compound, system, method, remark, result
RuCp2 adsorbed on Al-terminated RuAl(100) precovered with 14.9 Al per nm², supercell area of 1.61 nm², rev-vdW-DF2, the layer is metastable, q_ads (Bader) -0.84 e; adsorption-induced work function change -0.58 eV; highest harmonic wavenumber of the adsorbate 3159 cm-1
CF2 on the diamond (100) (2×1) reconstructed surface with each dimer atom capped by one H, "molecular adsorbate, areal density 0.99 nm⁻²", r2SCAN+rVV10, -, adsorbate net charge from Bader analysis -0.03 e; vacuum level shift ΔE_vac due to adsorption 0.09 eV
"acetic acid adsorbed on Si(100)-(2×1), with one Cl on each dimer atom", "molecular adsorbate, areal density 0.85 nm⁻²", r2SCAN+rVV10, -, adsorbate net charge from Bader analysis 0.00 e; vacuum level shift ΔE_vac due to adsorption -0.53 eV
Ta((CH3)3CNH)(NH) adsorbed on N-terminated ε-TaN(10-11), -, rev-vdW-DF2, -, q_ads (Bader) -0.41 e; work function change upon adsorption at one adsorbate per 1.12 nm² -0.88 eV; highest harmonic wavenumber of the adsorbate 3347 cm-1
"SiClI on CsCl-structured RuSi(110), mixed Ru/Si termination", -, rev-vdW-DF2, -, q_ads (Bader) 0.11 e; work function change upon adsorption at one adsorbate per 0.97 nm² 0.31 eV; highest harmonic wavenumber of the adsorbate 493 cm-1
SiH4 on the bare (101) surface of anatase TiO2, "molecular adsorbate, areal density 0.86 nm⁻²", r2SCAN+rVV10, -, adsorbate net charge from Bader analysis 0.04 e; vacuum level shift ΔE_vac due to adsorption -0.28 eV
hexafluorobutadiene adsorbed on bare AlN(10-10), "molecular adsorbate, areal density 1.08 nm⁻²", r2SCAN+rVV10, "at best metastable, as a reacted form is lower in r2SCAN+rVV10", adsorbate net charge from Bader analysis -0.68 e; vacuum level shift ΔE_vac due to adsorption 0.40 eV
IrCp(CO) adsorbed on Al/Ir-terminated IrAl(110), -, rev-vdW-DF2, -, q_ads (Bader) -0.88 e; work function change upon adsorption at one adsorbate per 1.02 nm² -0.87 eV; highest harmonic wavenumber of the adsorbate 3164 cm-1
C2 adsorbed on Ru(0001), -, rev-vdW-DF2, -, q_ads (Bader) -0.96 e; work function change upon adsorption at one adsorbate per 1.02 nm² 0.12 eV; highest harmonic wavenumber of the adsorbate 1224 cm-1
CH2CCCH on Rh(211), -, rev-vdW-DF2, -, q_ads (Bader) -0.52 e; work function change upon adsorption at one adsorbate per 1.07 nm² -0.36 eV; highest harmonic wavenumber of the adsorbate 3041 cm-1
"C2H6 adsorbed on H-terminated 4H-SiC(0001), with one H on each top Si atom", "molecular adsorbate, areal density 1.02 nm⁻²", r2SCAN+rVV10, -, adsorbate net charge from Bader analysis -0.01 e; vacuum level shift ΔE_vac due to adsorption -0.02 eV
CH2NHCHC adsorbed on Ni(111), -, rev-vdW-DF2, -, q_ads (Bader) -0.38 e; work function change upon adsorption at one adsorbate per 0.85 nm² -1.15 eV; highest harmonic wavenumber of the adsorbate 3463 cm-1
BH2 on W(110), -, rev-vdW-DF2, -, q_ads (Bader) -0.72 e; work function change upon adsorption at one adsorbate per 1.14 nm² -0.12 eV; highest harmonic wavenumber of the adsorbate 2273 cm-1
AlHF adsorbed on Mo(110), -, rev-vdW-DF2, "some starts fell apart, so it may be short-lived", q_ads (Bader) 0.02 e; work function change upon adsorption at one adsorbate per 1.12 nm² 0.50 eV; highest harmonic wavenumber of the adsorbate 1524 cm-1
acetic acid adsorbed on bare α-MoO3(010), "coverage 0.77 per nm², intact", r2SCAN+rVV10, -, adsorbate net charge from Bader analysis 0.02 e; vacuum level shift ΔE_vac due to adsorption -0.43 eV
O2 on hydroxylated wurtzite ZnO(0001) (5.6 bridging OH/nm²), "molecular adsorbate, areal density 0.92 nm⁻²", r2SCAN+rVV10, the slab has an unscreened polarization field, "adsorbate net charge from Bader analysis -0.07 e; vacuum level shift ΔE_vac due to adsorption 0.02 eV; adsorbate magnetic moment, Hirshfeld spin analysis, magnitude 1.92 Bohr magnetons"